Simulation summary

Calculations on the (11-20) rhombohedral ordered Cd0.8Zn0.2Te surface (#160) (6.8 Å film) with DFT-PBEsol yield a γ_surf of 0.28 J m⁻².